Simulation summary

a free-standing (-111) film of 5 cation layers cut from monoclinic (P21/c) ZrO2, with 3 HCl taken up on each face per 44 Å² cell by one-shot HSE06 on r2SCAN+rVV10 orbitals and geometries (remark: not checked against measurements; sensitive to the arrangement of H; the k-mesh can miss a band edge) → ionisation energy (mean of both faces) 8.78 eV, electron affinity (mean of both faces) 4.14 eV, calculated band gap (counting any surface states) 4.6 eV
Pca2_1 HfO<sub>2</sub> (101) slab in vacuum (8 cation layers), polar c axis, +3% in-plane biaxial strain, unpassivated by HSE06 on r2SCAN+rVV10 geometries (remark: not checked against measurements; it may have no barrier to the lower form; only metastable; the k-mesh can miss a band edge) → ionisation energy (polarization's positive face) 5.65 eV, ionisation energy (polarization's negative face) 7.19 eV, electron affinity (polarization's positive face) 1.59 eV, electron affinity (polarization's negative face) 3.14 eV, calculated band gap (counting any surface states) 4.0 eV
slab model of the antipolar orthorhombic Pbca Hf<sub>0.5</sub>Zr<sub>0.5</sub>O<sub>2</sub> (100) surface (free-standing, 3 cation layers), Miller indices referred to a 10.0 × 5.2 × 5.1 Å cell, alternating Hf and Zr planes, clean surface by one-shot HSE06 on r2SCAN+rVV10 orbitals and geometries (remark: not checked against measurements; it may have no barrier to the lower form; only metastable; the k-mesh can miss a band edge) → ionisation energy (face with the higher vacuum level) 8.10 eV, ionisation energy (face with the lower vacuum level) 7.89 eV, electron affinity (face with the higher vacuum level) 3.02 eV, electron affinity (face with the lower vacuum level) 2.81 eV, calculated band gap (counting any surface states) 5.1 eV